trigonal RuBiBaO6 [P312, #149]
functional: r2SCAN
vibrational free energy F_vib at T = 50 K: 60 meV/atom
vibrational free energy F_vib at T = 100 K: 57 meV/atom
vibrational free energy F_vib at T = 200 K: 45 meV/atom
vibrational free energy F_vib at T = 298 K: 25 meV/atom
vibrational free energy F_vib at T = 600 K: -74 meV/atom
vibrational free energy F_vib at T = 1000 K: -261 meV/atom

monoclinic ThCu2K2S4 [C2/m, #12]
functional: r2SCAN
vibrational free energy F_vib at T = 50 K: 29 meV/atom
vibrational free energy F_vib at T = 100 K: 24 meV/atom
vibrational free energy F_vib at T = 200 K: 3 meV/atom
vibrational free energy F_vib at T = 298 K: -28 meV/atom
vibrational free energy F_vib at T = 600 K: -169 meV/atom
vibrational free energy F_vib at T = 1000 K: -415 meV/atom

Pr2BC [C2/m]
functional: r2SCAN+rVV10
vibrational free energy F_vib at T = 50 K: 59 meV/atom
vibrational free energy F_vib at T = 100 K: 56 meV/atom
vibrational free energy F_vib at T = 200 K: 41 meV/atom
vibrational free energy F_vib at T = 298 K: 17 meV/atom
vibrational free energy F_vib at T = 600 K: -93 meV/atom
vibrational free energy F_vib at T = 1000 K: -294 meV/atom

rhombohedral CrRb3Cl6 [R-3c, #167]
functional: r2SCAN+U+rVV10
vibrational free energy F_vib at T = 50 K: 26 meV/atom
vibrational free energy F_vib at T = 100 K: 20 meV/atom
vibrational free energy F_vib at T = 200 K: -4 meV/atom
vibrational free energy F_vib at T = 298 K: -39 meV/atom
vibrational free energy F_vib at T = 600 K: -191 meV/atom
vibrational free energy F_vib at T = 1000 K: -451 meV/atom

RuNbSb half-Heusler
functional: r2SCAN
vibrational free energy F_vib at T = 50 K: 34 meV/atom
vibrational free energy F_vib at T = 100 K: 31 meV/atom
vibrational free energy F_vib at T = 200 K: 15 meV/atom
vibrational free energy F_vib at T = 298 K: -12 meV/atom
vibrational free energy F_vib at T = 600 K: -137 meV/atom
vibrational free energy F_vib at T = 1000 K: -361 meV/atom

triclinic W2CoLi2O8 [P-1, #2]
functional: r2SCAN+U
vibrational free energy F_vib at T = 50 K: 73 meV/atom
vibrational free energy F_vib at T = 100 K: 72 meV/atom
vibrational free energy F_vib at T = 200 K: 64 meV/atom
vibrational free energy F_vib at T = 298 K: 49 meV/atom
vibrational free energy F_vib at T = 600 K: -31 meV/atom
vibrational free energy F_vib at T = 1000 K: -192 meV/atom

monoclinic YNaO2 [C2/c, #15]
functional: r2SCAN
vibrational free energy F_vib at T = 50 K: 53 meV/atom
vibrational free energy F_vib at T = 100 K: 52 meV/atom
vibrational free energy F_vib at T = 200 K: 42 meV/atom
vibrational free energy F_vib at T = 298 K: 23 meV/atom
vibrational free energy F_vib at T = 600 K: -72 meV/atom
vibrational free energy F_vib at T = 1000 K: -256 meV/atom

hexagonal V2CAs [P6_3/mmc, #194]
functional: r2SCAN
vibrational free energy F_vib at T = 50 K: 60 meV/atom
vibrational free energy F_vib at T = 100 K: 59 meV/atom
vibrational free energy F_vib at T = 200 K: 51 meV/atom
vibrational free energy F_vib at T = 298 K: 34 meV/atom
vibrational free energy F_vib at T = 600 K: -55 meV/atom
vibrational free energy F_vib at T = 1000 K: -228 meV/atom

Ba2Zr3S8 [C2/m]
functional: r2SCAN+rVV10
vibrational free energy F_vib at T = 50 K: 34 meV/atom
vibrational free energy F_vib at T = 100 K: 31 meV/atom
vibrational free energy F_vib at T = 200 K: 12 meV/atom
vibrational free energy F_vib at T = 298 K: -17 meV/atom
vibrational free energy F_vib at T = 600 K: -147 meV/atom
vibrational free energy F_vib at T = 1000 K: -379 meV/atom

triclinic As2OS2 [P1, #1]
functional: r2SCAN+rVV10
vibrational free energy F_vib at T = 50 K: 45 meV/atom
vibrational free energy F_vib at T = 100 K: 41 meV/atom
vibrational free energy F_vib at T = 200 K: 24 meV/atom
vibrational free energy F_vib at T = 298 K: -2 meV/atom
vibrational free energy F_vib at T = 600 K: -123 meV/atom
vibrational free energy F_vib at T = 1000 K: -341 meV/atom

monoclinic ordered SrSe0.25S0.75 [C2/m, #12]
functional: r2SCAN+rVV10
vibrational free energy F_vib at T = 50 K: 28 meV/atom
vibrational free energy F_vib at T = 100 K: 24 meV/atom
vibrational free energy F_vib at T = 200 K: 4 meV/atom
vibrational free energy F_vib at T = 298 K: -28 meV/atom
vibrational free energy F_vib at T = 600 K: -167 meV/atom
vibrational free energy F_vib at T = 1000 K: -411 meV/atom

monoclinic CuF2 [P2_1/c, #14]
functional: r2SCAN
vibrational free energy F_vib at T = 50 K: 50 meV/atom
vibrational free energy F_vib at T = 100 K: 48 meV/atom
vibrational free energy F_vib at T = 200 K: 36 meV/atom
vibrational free energy F_vib at T = 298 K: 14 meV/atom
vibrational free energy F_vib at T = 600 K: -90 meV/atom
vibrational free energy F_vib at T = 1000 K: -285 meV/atom